Relaxed structures from a DFT study of these cases:
- an O vacancy with added S near the interface of amorphous ZrO2 on amorphous Al2O3
- an O vacancy near the interface of amorphous ZrO2 on amorphous Al2O3

They can include metastable forms and reference structures, such as a clean host or a free molecule. Learned potentials proposed many of the starting structures, and made any amorphous part.

A periodic cell (Al52O157SZr40, charge +5, net moment 1 μB), relaxed in r2SCAN:
250
Lattice="11 0 0 0 11 0 0 0 23.5601" pbc="T T T"
Al 3.472 7.11 0.025
O 6.606 2.624 0.092
O 0.676 4.521 0.14
Zr 10.972 6.558 0.18
Zr 1.108 9.459 0.365
Zr 4.61 2.211 0.472
O 9.625 3.052 0.525
O 6.878 7.229 0.469
O 2.328 0.121 0.58
O 3.791 5.397 0.586
Zr 8.18 1.699 0.891
O 9.896 8.16 1.051
Zr 7.929 8.85 1.096
Zr 4.429 9.976 1.124
O 8.556 10.83 1.446
O 7.428 5.011 1.504
O 1.369 7.62 1.497
O 4.295 7.755 1.503
O 0.843 1.896 1.654
Zr 5.395 5.75 1.897
O 6.242 9.79 1.86
O 4.335 1.004 2.034
O 5.003 3.608 2.021
Zr 10.995 3.743 2.109
O 10.174 5.744 2.098
O 0.614 9.921 2.335
O 7.017 1.563 2.683
Zr 2.04 0.564 2.771
O 3.236 9.798 2.824
O 1.695 4.282 2.909
Zr 10.676 8.104 2.971
O 8.455 8.886 3.141
Zr 8.37 5.312 3.271
Zr 2.976 7.85 3.347
O 3.976 6.102 3.437
O 6.68 6.646 3.373
O 9.511 3.542 3.534
Zr 7.411 10.687 3.513
Zr 5.206 2.307 3.575
O 1.222 7.024 3.992
O 9.118 0.676 4.129
O 3.337 1.517 4.147
O 6.965 3.85 4.129
O 9.431 6.921 4.34
O 0.985 0.73 4.474
Zr 2.663 4.845 4.481
O 5.994 9.444 4.488
O 4.438 3.864 4.655
Zr 7.497 7.867 4.85
Zr 8.378 2.426 4.904
O 10.913 8.948 4.924
O 6.505 1.326 5.199
O 3.448 8.093 5.404
O 1.755 3.293 5.539
Zr 10.418 10.798 5.476
O 7.581 5.903 5.646
O 8.415 9.702 5.606
Zr 5.949 4.641 5.847
Zr 0 7.068 5.886
Zr 2.4 1.36 5.958
O 1.683 5.81 6.087
O 10.26 5.112 6.242
Zr 4.82 9.352 6.175
O 10.005 1.869 6.252
O 4.186 0.331 6.385
O 7.705 3.383 6.62
O 4.225 5.578 6.742
O 6.539 8.208 6.672
O 1.317 10.839 6.755
O 4.883 3.09 7.023
Zr 0.814 4.069 7.127
Zr 5.832 1.349 7.35
Zr 8.535 5.178 7.413
O 1.071 8.012 7.402
Zr 2.913 6.904 7.519
O 9.36 7.302 7.569
Zr 7.847 9.593 7.552
O 9.949 10.38 7.584
O 7.775 0.73 7.783
O 1.816 2.338 7.901
O 6.515 5.219 7.909
O 5.858 10.261 7.932
O 3.745 8.717 8.045
Zr 9.582 1.493 8.201
O 10.123 3.587 8.362
Zr 0.826 9.817 8.38
O 1.58 5.412 8.494
Zr 4.887 4.327 8.62
O 4.284 1.086 9.057
O 6.148 2.812 9.346
O 8.763 5.493 9.415
O 3.987 6.089 9.373
O 0.075 0.743 9.495
O 8.339 9.045 9.471
Zr 4.37 10.076 9.506
Zr 9.582 7.378 9.677
O 2.272 10.524 9.706
Zr 2.266 1.765 9.809
O 3.389 3.653 9.947
O 0.039 8.771 10.047
O 8.967 2.101 10.109
O 5.711 8.361 10.21
O 2.207 7.453 10.328
Zr 9.772 3.981 10.376
Zr 2.126 5.29 10.407
O 0.939 3.585 10.536
O 5.925 10.84 10.778
Zr 5.531 1.776 10.917
O 10.809 5.955 10.949
Zr 4.142 7.376 10.979
S 6.499 4.892 11.23
Zr 7.267 9.24 11.165
Zr 10.197 0.9 11.39
O 8.336 7.37 11.383
O 3.652 1.543 11.468
O 3.586 9.243 11.484
O 7.898 4.418 11.607
Zr 1.483 9.075 11.589
O 1.238 1.428 11.775
O 8.377 10.845 11.758
O 5.601 4.011 12.107
O 10.177 2.911 12.207
O 3.345 5.991 12.209
Al 0.928 3.169 12.34
O 10.881 10.149 12.327
O 6.823 1.914 12.639
Al 0.011 6.255 12.685
Al 2.733 1.244 12.945
O 1.191 7.518 12.944
Al 7.887 6.862 12.995
O 0.919 4.82 13.116
Al 7.964 0.701 13.217
O 7.045 8.446 13.232
O 1.989 10.58 13.425
O 2.197 2.86 13.584
Al 6.836 3.401 13.613
O 9.458 6.21 13.58
O 9.648 0.873 13.726
O 4.21 0.605 13.826
Al 2.771 6.648 13.811
O 7.116 5.288 13.931
Al 0.22 10.777 14.048
O 3.248 8.316 14.318
O 8.468 3.144 14.377
Al 3.378 10.091 14.448
O 6.945 0.034 14.454
Al 8.99 4.793 14.578
O 4.507 6.203 14.585
Al 5.527 1.06 14.849
Al 1.538 4.148 14.815
Al 6.791 9.272 14.851
Al 9.989 2.19 14.966
O 5.778 2.871 14.987
O 0.627 1.32 15.076
O 10.594 4.15 15.345
Al 5.988 5.703 15.306
O 2.037 5.851 15.275
Al 4.565 7.804 15.405
O 5.058 9.563 15.426
O 10.704 9.76 15.382
O 6.532 7.42 15.52
O 8.193 9.195 15.919
O 2.875 10.849 15.965
O 8.431 5.499 16.139
O 2.173 3.215 16.189
Al 1.981 1.388 16.254
O 9.382 1.316 16.368
Al 8.222 7.478 16.436
O 10.006 7.255 16.518
O 5.239 0.999 16.616
Al 9.242 10.505 16.557
Al 0.092 8.647 16.711
Al 10.276 5.427 16.807
Al 5.606 2.77 16.861
O 5.948 4.997 16.956
Al 2.295 6.346 17.053
O 4.16 7.45 17.059
Al 4.292 10.497 17.122
O 1.627 8.042 17.335
O 7.288 2.969 17.432
Al 7.687 4.737 17.642
O 0.747 5.634 17.644
Al 8.428 1.709 17.774
O 10.361 9.896 17.813
O 7.957 0.028 17.856
O 2.477 1.547 17.927
O 7.355 7.227 17.928
Al 2.596 3.392 17.955
O 4.472 3.218 18.096
O 3.148 5.215 18.113
Al 5.578 7.766 18.12
O 5.58 9.557 18.125
O 9.564 4.466 18.156
O 3.06 10.149 18.427
Al 4.844 4.973 18.569
Al 2.174 8.731 18.885
Al 6.959 10.228 19.031
O 1.174 3.576 19.109
O 9.071 2.091 19.329
Al 0.213 5.077 19.313
O 7.586 5.093 19.389
O 5.301 6.595 19.368
Al 2.669 0.574 19.48
Al 10.707 10.456 19.463
Al 7.994 6.949 19.631
O 0.864 0.705 19.797
O 9.72 6.891 19.757
O 7.601 8.828 19.847
O 0.683 9.036 19.816
Al 8.831 3.848 19.855
O 3.03 7.971 20.207
O 6.662 0.478 20.315
O 5.13 4.398 20.299
O 1.107 6.283 20.291
O 2.78 2.114 20.409
Al 0.987 2.393 20.409
Al 0.007 7.63 20.642
O 9.428 10.79 20.6
Al 8.273 1.27 20.769
O 10.309 4.215 20.753
O 3.684 10.713 20.828
Al 3.886 3.304 20.899
Al 5.655 5.982 21.11
Al 2.662 6.364 21.109
O 7.915 3.035 21.177
O 7.215 6.895 21.311
Al 3.892 8.959 21.415
Al 5.251 0.285 21.506
O 2.865 4.587 21.505
Al 7.147 8.639 21.537
O 5.051 2.264 21.741
O 5.592 9.383 21.701
O 4.322 6.915 21.936
Al 6.474 3.32 22.031
O 0.442 2.405 22.114
O 0.064 8.147 22.349
Al 9.485 10.566 22.365
O 8.417 0.951 22.541
O 6.287 4.968 22.529
Al 10.313 3.837 22.569
O 8.338 9.251 22.652
O 1.962 6.45 22.823
O 9.352 5.497 22.918
O 3.122 8.9 23.097
O 0.03 10.952 23.09
O 5.086 0.311 23.281
Al 2.445 4.573 23.256
Al 7.647 5.76 23.383
Al 1.241 1.496 23.486
O 2.744 2.775 23.467

A periodic cell (Al52O157SZr40, charge +3, net moment 1 μB), relaxed in r2SCAN:
250
Lattice="11 0 0 0 11 0 0 0 23.5601" pbc="T T T"
Al 3.493 7.115 0.02
O 6.607 2.654 0.077
O 0.686 4.531 0.148
Zr 10.98 6.567 0.193
Zr 1.104 9.47 0.371
Zr 4.622 2.228 0.484
O 9.628 3.062 0.526
O 6.905 7.236 0.465
O 2.322 0.131 0.571
O 3.808 5.398 0.576
Zr 8.175 1.718 0.893
O 9.892 8.162 1.058
Zr 7.933 8.864 1.1
Zr 4.426 9.988 1.121
O 8.569 10.848 1.421
O 7.422 5.01 1.537
O 1.363 7.628 1.487
O 4.306 7.756 1.5
O 0.845 1.916 1.655
O 6.242 9.804 1.848
Zr 5.388 5.748 1.927
O 4.327 1.01 2.032
O 5 3.613 2.037
Zr 10.99 3.765 2.136
O 10.177 5.754 2.112
O 0.597 9.928 2.329
O 6.986 1.562 2.647
Zr 2.021 0.573 2.778
O 3.216 9.805 2.794
O 1.677 4.296 2.956
Zr 10.673 8.102 2.988
O 8.443 8.909 3.147
Zr 8.351 5.32 3.327
O 3.965 6.098 3.444
O 6.666 6.666 3.38
Zr 2.972 7.859 3.355
O 9.495 3.542 3.544
Zr 7.397 10.709 3.522
Zr 5.193 2.298 3.602
O 1.221 7.042 3.987
O 3.31 1.517 4.142
O 6.955 3.864 4.149
O 9.094 0.688 4.151
O 9.417 6.935 4.344
O 0.957 0.728 4.472
Zr 2.664 4.858 4.535
O 5.99 9.475 4.488
O 4.423 3.841 4.674
Zr 8.361 2.44 4.95
Zr 7.48 7.89 4.877
O 10.896 8.947 4.932
O 6.503 1.342 5.171
O 3.429 8.174 5.356
Zr 10.393 10.791 5.503
O 1.747 3.301 5.563
O 7.582 5.909 5.641
O 8.416 9.688 5.635
Zr 5.916 4.677 5.872
Zr 10.95 7.064 5.928
Zr 2.367 1.36 5.971
O 1.63 5.816 6.095
O 10.215 5.076 6.218
Zr 4.801 9.406 6.183
O 9.994 1.878 6.272
O 4.168 0.386 6.383
O 4.203 5.683 6.603
O 7.658 3.385 6.653
O 6.514 8.238 6.678
O 1.286 10.835 6.753
O 4.872 3.175 7.085
Zr 0.753 4.052 7.147
O 1.061 8.033 7.393
Zr 5.805 1.418 7.452
Zr 8.53 5.159 7.464
Zr 2.889 6.916 7.504
O 9.403 7.231 7.572
Zr 7.812 9.629 7.598
O 9.928 10.386 7.601
O 7.764 0.758 7.797
O 1.753 2.32 7.906
O 6.495 5.298 7.896
O 5.832 10.3 7.921
O 3.725 8.742 8.01
Zr 9.579 1.504 8.24
O 10.049 3.596 8.378
Zr 0.811 9.824 8.407
O 1.5 5.42 8.483
Zr 4.953 4.365 8.73
O 4.254 1.092 9.03
O 6.174 2.749 9.299
O 3.904 6.121 9.281
O 8.311 8.984 9.445
O 0.07 0.723 9.503
O 8.738 5.488 9.47
Zr 4.37 10.071 9.52
Zr 9.554 7.375 9.707
O 2.273 10.516 9.706
Zr 2.281 1.77 9.814
O 3.355 3.669 9.925
O 5.681 8.347 10.144
O 0.03 8.77 10.054
O 8.967 2.056 10.157
O 2.183 7.444 10.339
Zr 2.054 5.293 10.39
Zr 9.688 3.942 10.501
O 0.909 3.565 10.56
O 5.947 10.85 10.716
Zr 5.591 1.786 10.944
O 10.82 5.95 10.977
Zr 4.157 7.333 10.955
S 5.96 5.159 11.258
Zr 7.191 9.194 11.263
Zr 10.216 0.839 11.417
O 8.312 7.371 11.439
O 3.705 1.531 11.454
O 3.597 9.213 11.46
Zr 1.508 9.039 11.598
O 1.31 1.382 11.747
O 8.41 10.783 11.748
O 8.198 4.354 11.874
O 5.604 3.883 12.134
O 3.285 5.962 12.186
O 10.251 2.76 12.29
Al 0.977 3.114 12.347
O 10.926 10.112 12.35
Al 7.987 6.01 12.484
O 6.863 1.822 12.646
Al 0.037 6.218 12.72
Al 2.788 1.216 12.931
O 1.205 7.496 12.979
O 0.945 4.77 13.121
O 6.661 8.882 13.146
Al 7.968 0.581 13.24
O 2.035 10.561 13.431
Al 6.957 3.397 13.473
O 9.48 6.08 13.54
O 2.243 2.82 13.592
O 4.264 0.594 13.826
O 9.646 0.751 13.769
Al 2.793 6.637 13.807
O 7.144 5.181 13.963
Al 0.261 10.738 14.062
O 3.306 8.308 14.287
O 8.53 3.079 14.412
Al 3.431 10.084 14.454
O 7.008 0.135 14.621
Al 9.031 4.735 14.613
O 4.5 6.161 14.56
Al 5.563 1.141 14.838
Al 1.546 4.144 14.811
Al 6.757 9.348 14.834
Al 9.993 2.115 14.936
O 5.837 2.918 14.955
O 0.65 1.311 15.054
Al 5.998 5.656 15.24
O 2.046 5.854 15.277
O 10.641 4.173 15.387
Al 4.623 7.781 15.363
O 10.742 9.747 15.41
O 6.52 7.405 15.453
O 5.043 9.573 15.498
O 8.194 9.184 15.87
O 2.88 10.862 15.953
O 8.455 5.489 16.144
Al 2.001 1.398 16.234
O 2.2 3.221 16.185
Al 8.212 7.458 16.344
O 9.45 1.296 16.4
O 10.009 7.251 16.505
Al 9.237 10.487 16.54
O 5.219 1.051 16.605
Al 0.09 8.632 16.73
Al 5.63 2.821 16.826
Al 10.307 5.437 16.802
O 5.958 4.99 16.932
Al 2.328 6.361 17.043
O 4.168 7.424 17.021
Al 4.312 10.514 17.09
O 1.64 8.052 17.344
O 7.314 2.979 17.431
Al 7.699 4.747 17.623
O 0.771 5.661 17.654
O 7.944 0.036 17.834
Al 8.446 1.709 17.756
O 10.332 9.871 17.829
O 2.474 1.559 17.921
Al 2.613 3.4 17.947
O 7.364 7.25 17.879
O 4.492 3.231 18.094
O 3.16 5.222 18.121
Al 5.585 7.767 18.075
O 5.574 9.559 18.133
O 9.601 4.487 18.175
O 3.072 10.163 18.416
Al 4.862 4.983 18.555
Al 2.184 8.749 18.883
Al 6.954 10.24 19.013
O 1.19 3.587 19.113
O 9.081 2.097 19.319
Al 0.22 5.084 19.305
O 5.314 6.607 19.343
O 7.597 5.114 19.365
Al 2.675 0.584 19.463
Al 10.704 10.461 19.46
Al 8 6.98 19.59
O 0.867 0.711 19.791
Al 8.84 3.861 19.839
O 9.724 6.919 19.757
O 7.626 8.856 19.826
O 0.695 9.051 19.825
O 3.034 7.979 20.205
O 6.663 0.487 20.306
O 5.145 4.415 20.301
O 1.105 6.286 20.304
O 2.788 2.119 20.405
Al 0.994 2.399 20.405
Al 0.013 7.641 20.646
O 9.435 10.81 20.606
Al 8.271 1.286 20.755
O 10.311 4.22 20.759
O 3.688 10.72 20.823
Al 3.895 3.315 20.883
O 7.901 3.049 21.145
Al 5.678 6.004 21.094
Al 2.669 6.37 21.107
O 7.218 6.925 21.265
Al 3.903 8.966 21.409
Al 5.254 0.299 21.502
O 2.872 4.592 21.501
Al 7.165 8.658 21.515
O 5.054 2.276 21.732
O 5.604 9.395 21.689
O 4.334 6.923 21.925
Al 6.47 3.344 22.012
O 0.455 2.416 22.114
O 0.073 8.149 22.355
Al 9.475 10.595 22.373
O 8.409 0.981 22.531
O 6.317 4.994 22.518
Al 10.323 3.848 22.577
O 8.34 9.27 22.647
O 1.978 6.455 22.824
O 9.357 5.499 22.932
O 3.134 8.906 23.092
O 0.026 10.964 23.092
O 5.087 0.326 23.276
Al 2.454 4.581 23.255
Al 7.66 5.745 23.43
Al 1.246 1.51 23.492
O 2.754 2.785 23.472

A periodic cell (Al52O157SZr40, charge +6), relaxed in r2SCAN:
250
Lattice="11 0 0 0 11 0 0 0 23.5601" pbc="T T T"
O 6.607 2.631 0.016
Al 3.46 7.1 0.012
O 0.691 4.5 0.135
Zr 10.973 6.535 0.171
Zr 1.122 9.444 0.324
Zr 4.636 2.2 0.431
O 9.632 3.048 0.538
O 6.867 7.22 0.457
O 2.347 0.102 0.554
O 3.789 5.395 0.581
Zr 8.169 1.701 0.831
O 9.894 8.138 1.043
Zr 7.927 8.844 1.09
Zr 4.436 9.968 1.103
O 8.54 10.83 1.439
O 7.452 5.01 1.46
O 1.399 7.618 1.49
O 4.295 7.747 1.485
O 0.876 1.889 1.632
Zr 5.424 5.757 1.844
O 6.236 9.77 1.862
O 4.313 1.008 2.006
O 5.022 3.618 1.995
Zr 0.04 3.725 2.098
O 10.199 5.727 2.074
O 0.633 9.925 2.305
O 6.987 1.559 2.593
Zr 2.064 0.552 2.742
O 3.259 9.779 2.833
O 1.74 4.292 2.893
Zr 10.693 8.135 2.941
O 8.473 8.909 3.128
Zr 8.402 5.321 3.205
O 6.721 6.653 3.328
Zr 2.982 7.83 3.29
O 4.019 6.103 3.435
Zr 5.223 2.313 3.517
Zr 7.428 10.72 3.471
O 9.57 3.577 3.552
O 1.226 7.049 3.975
O 9.128 0.713 4.117
O 3.383 1.48 4.148
O 7.008 3.853 4.112
O 9.445 6.932 4.316
O 0.984 0.781 4.422
Zr 2.703 4.846 4.47
O 6.006 9.472 4.492
O 4.462 3.825 4.687
Zr 7.509 7.875 4.805
Zr 8.459 2.474 4.896
O 10.936 8.978 4.888
O 6.553 1.327 5.103
O 1.748 3.312 5.503
O 3.457 8.032 5.46
Zr 10.441 10.814 5.452
O 8.452 9.701 5.589
O 7.567 5.936 5.656
Zr 6.003 4.607 5.831
Zr 0.007 7.103 5.838
Zr 2.4 1.388 5.908
O 1.67 5.829 6.045
O 10.069 1.913 6.243
Zr 4.844 9.308 6.171
O 10.236 5.192 6.289
O 4.195 0.314 6.425
O 7.771 3.423 6.615
O 6.547 8.182 6.641
O 1.334 10.851 6.658
O 4.171 5.503 6.756
Zr 5.911 1.259 7.139
O 5.083 3.079 7.102
Zr 0.803 4.106 7.086
Zr 8.506 5.28 7.437
O 1.044 8.056 7.399
Zr 2.878 6.992 7.454
Zr 7.926 9.515 7.525
O 9.27 7.426 7.561
O 10.027 10.41 7.573
O 7.816 0.709 7.71
O 1.88 2.405 7.87
O 6.494 5.208 7.922
O 5.921 10.218 7.898
O 3.728 8.764 8.089
Zr 9.597 1.5 8.173
O 10.156 3.598 8.363
Zr 0.963 9.922 8.359
Zr 4.744 4.472 8.526
O 1.532 5.453 8.466
O 4.959 1.351 9.134
O 3.891 6.21 9.279
O 2.536 10.902 9.347
O 8.821 5.579 9.447
O 0.114 0.813 9.49
O 8.377 9.123 9.484
Zr 4.521 10.222 9.478
Zr 9.687 7.495 9.67
Zr 2.201 1.924 9.818
O 3.35 3.735 9.925
O 0.119 8.935 10.026
O 8.912 2.136 10.059
O 6.147 3.826 10.242
O 5.731 8.439 10.227
Zr 9.784 4.004 10.322
Zr 2.036 5.386 10.398
O 2.104 7.479 10.354
O 0.909 3.611 10.536
Zr 4.1 7.462 10.894
O 10.861 5.962 10.951
O 5.893 10.848 10.999
Zr 5.528 1.8 11.07
Zr 7.326 9.279 11.203
O 3.468 9.338 11.321
Zr 10.184 0.914 11.379
O 3.633 1.544 11.436
S 5.878 4.867 11.373
O 8.674 7.617 11.44
O 7.286 5.355 11.693
Zr 1.422 9.014 11.717
O 1.213 1.456 11.779
O 8.389 10.903 11.791
O 10.115 2.962 12.153
O 3.298 6.091 12.166
O 10.863 10.177 12.332
Al 0.881 3.187 12.36
O 5.414 3.942 12.49
O 6.923 1.99 12.639
Al 10.945 6.211 12.717
Al 7.891 6.741 12.759
Al 2.717 1.242 12.944
O 1.091 7.499 13.027
O 0.916 4.817 13.133
O 6.991 8.291 13.147
Al 8.013 0.77 13.273
O 1.973 10.575 13.427
O 9.36 6.037 13.517
O 2.166 2.844 13.588
O 9.714 0.909 13.727
O 4.201 0.591 13.818
Al 6.736 3.305 13.821
Al 2.766 6.61 13.818
Al 0.211 10.788 14.07
O 7.065 5.061 14.164
O 3.239 8.303 14.262
Al 3.369 10.071 14.437
O 6.966 10.965 14.402
O 8.443 3.012 14.486
Al 8.881 4.703 14.626
O 4.48 6.181 14.577
Al 1.53 4.115 14.841
Al 6.818 9.171 14.767
Al 5.495 0.837 14.965
Al 10.017 2.173 15.046
O 0.649 1.287 15.129
O 5.724 2.645 15.115
O 2.033 5.818 15.283
O 5.083 9.555 15.335
O 10.583 4.085 15.352
Al 5.932 5.677 15.366
Al 4.566 7.799 15.366
O 10.706 9.732 15.372
O 6.506 7.39 15.523
O 8.198 9.137 15.868
O 2.892 10.795 15.979
O 2.196 3.177 16.201
O 8.461 5.463 16.202
Al 2.002 1.348 16.283
O 9.393 1.245 16.397
Al 8.225 7.428 16.424
O 10.018 7.217 16.486
Al 9.227 10.439 16.555
O 5.241 0.845 16.743
Al 0.094 8.606 16.69
Al 10.274 5.39 16.81
Al 5.591 2.604 16.952
O 5.944 4.99 17.013
O 4.15 7.44 17.024
Al 2.303 6.312 17.055
Al 4.235 10.412 17.209
O 1.621 8.002 17.335
O 7.273 2.907 17.479
O 0.754 5.593 17.637
Al 7.678 4.684 17.657
Al 8.427 1.643 17.788
O 10.346 9.83 17.806
O 7.937 10.962 17.849
O 2.498 1.511 17.949
O 7.356 7.218 17.925
Al 2.599 3.363 17.964
O 3.17 5.18 18.113
Al 5.574 7.701 18.101
O 4.473 3.162 18.155
O 9.586 4.412 18.175
O 5.54 9.483 18.156
O 2.992 10.108 18.463
Al 4.864 4.922 18.587
Al 2.128 8.678 18.899
Al 6.938 10.17 19.028
O 1.183 3.548 19.107
O 9.093 2.035 19.329
Al 0.208 5.04 19.303
O 7.597 5.066 19.393
O 5.298 6.551 19.376
Al 10.685 10.418 19.447
Al 2.635 0.542 19.512
Al 7.988 6.917 19.628
O 0.827 0.679 19.788
Al 8.842 3.803 19.844
O 9.712 6.846 19.757
O 0.655 9.003 19.831
O 7.59 8.782 19.858
O 3.019 7.936 20.201
O 6.653 0.437 20.3
O 5.169 4.342 20.336
O 1.094 6.252 20.284
O 2.732 2.073 20.45
Al 0.941 2.371 20.405
Al 10.987 7.592 20.645
O 9.406 10.738 20.584
Al 8.261 1.231 20.752
O 10.321 4.154 20.753
O 3.683 10.68 20.829
Al 3.862 3.261 20.881
O 7.889 2.999 21.137
Al 5.644 5.969 21.119
Al 2.652 6.342 21.095
O 7.228 6.856 21.338
Al 3.897 8.924 21.399
Al 5.251 0.257 21.495
O 2.88 4.575 21.486
Al 7.146 8.61 21.546
O 5.029 2.214 21.711
O 5.591 9.354 21.708
Al 6.425 3.333 21.935
O 4.316 6.909 21.931
O 0.437 2.379 22.124
O 0.061 8.127 22.348
Al 9.495 10.535 22.343
O 8.435 0.927 22.517
O 6.26 4.958 22.538
Al 10.323 3.812 22.572
O 8.34 9.231 22.654
O 1.957 6.43 22.809
O 9.368 5.484 22.895
O 3.118 8.884 23.082
O 0.039 10.93 23.071
Al 2.458 4.558 23.24
O 5.12 0.293 23.277
Al 7.648 5.771 23.315
O 2.766 2.764 23.445
Al 1.267 1.481 23.464
